First-principles data

HSE run on SrDyCuSe3 (Pnma, no. 62) (remark: without spin-orbit coupling) finished: valence band complexity factor Nv*K* from HSE06 = 2.1, mh* in the lightest direction (HSE06) = 0.63 mₑ, largest principal hole effective mass (HSE06) = 1.78 mₑ, smallest HSE06 direct gap between the top two valence bands near the band edge = 0.00 eV, assured hole Fermi surface complexity factor (HSE06) = 2.1, assured hole density-of-states effective mass (HSE06) = 1.33 mₑ
r²SCAN run on Ca3NCl3 (I4132, no. 214) finished: modulus of rigidity = 28 GPa, E = 67 GPa
HSE run on Y2TeSe2 (Immm) finished: computed band gap = 2.1 eV
r²SCAN run on Hf3NbMn8 (P3m1), (01-11) surface finished: E_surf = 2.3 J/m^2